Calculations on a sheet of trigonal GaSF in P3m1, no. 156 (4L) with r2SCAN+D3(BJ) yield a mean distance to the nearest neighbour of 1.923 Å, a height between the outermost atoms of 18.39 Å and a mean spacing of the layers of 5.231 Å.
With DFT-HSE06, we obtain for the (010) surface of In5PAs4 in Imm2 (10.7 Å film) a mean distance to the nearest neighbour of 2.599 Å, a distance between the film's outermost nuclei of 9.026 Å and a shortest distance between two atoms of 2.593 Å.